First-principles data

| Crystal | Symmetry | Case | Theory | Remark | Result |
|---|---|---|---|---|---|
| wurtzite AlN | P63mc | Na on Al's site, charge -1, spin 1/2, about Cs symmetry, nucleus: Na with 4 N at 2.17 to 2.22 Å, part of the defect, 2.22 Å from the atom with the most spin | HSE | - | ²³Na quadrupolar coupling constant C_Q 6.27 MHz; η 0.31; Voronoi spin population of the atom 0.028 electrons; integrated s spin density inside the atomic PAW sphere -0.001 electrons; site-projected net spin of p character (PAW sphere) 0.011 electrons |
| wurtzite ZnO | P63mc | N on O's site next to Na on Zn's site, charge +2, spin 1, about C1 symmetry, nucleus: Na with 3 O at 2.13 to 2.21 Å and 1 N at 2.77 Å, part of the defect, 2.77 Å from the atom with the most spin | r2SCAN on HSE06 geometries | - | ²³Na quadrupolar coupling constant C_Q -6.26 MHz; Voronoi spin population of the atom 0.007 electrons |
| quartz (silicon dioxide) | #154 | aluminum–sodium complex (Al_Si–Na_i), charge -1, spin 1/2, about C1 symmetry, nucleus: Na with 6 O at 2.19 to 2.43 Å, part of the defect, 2.7 Å from the atom with the most spin | PBEsol on HSE06 geometries | this charge is never the stable one | ²³Na quadrupolar coupling constant C_Q -3.80 MHz; Voronoi spin population of the atom 0.005 electrons |